* Rb2In3 (I4/mmm): r2SCAN modulus of rigidity 12 GPa, modulus of elasticity 31 GPa